Simulation summary

Calculations on the reaction O-H* + Mo(MeCp)(CO)2(NO) → O-Mo(CO)2(NO)* + MeCpH (Mo(MeCp)(CO)2(NO) = dicarbonyl(methylcyclopentadienyl)(nitrosyl)molybdenum) on hydroxylated monoclinic ZrO2(-111) with 4.5 bridging OH nm⁻² (A = 1.33 nm², P = 10 Pa) with transition-state theory on optB88-vdW//r²SCAN+rVV10 (remark: not checked against measurements; with estimated vibrations) yield an Ea for desorption of the gaseous product (Arrhenius, 250 °C) of 0.50 eV and a base-10 logarithm of the product desorption rate constant in s⁻¹ at 250 °C of 12.5. With DLPNO-CCSD(T)/CBS//B3LYP-D4 plus ωB97M-V/SMD solvation, we obtain for the aqueous reaction CH3C(O)OOH + GeH2(GeH3)2 → CH3COOH + GeH2(GeH3)(OGeH3) (undissociated molecules at 1 mol/L in pure water, no explicit solvent) (remark: checked against only a few measurements) a Gibbs free energy of reaction at 25 °C of -348.1 kJ mol⁻¹. With rev-vdW-DF2, we obtain for CH3OH* dissociation to CH2OH* and H* on the PhEt-covered Mo(110) surface (1.7 PhEt/nm²) (1.75 nm² cell, PhEt: ethylbenzene) (remark: not checked against measurements; the search may have missed a lower arrangement of the layer) a reaction energy for separately adsorbed reactants and products of -0.64 eV. With ωB97M-V//ωB97X-D3(BJ), we obtain for the gas-phase EI fragmentation pathway Pt(CO)3(NH3) + e⁻ → [Pt(CO)2(NH3)]⁺ + CO + 2e⁻ (remark: not checked against measurements; far from the other functionals) a thermochemical threshold Eth(0 K) of 7.96 eV.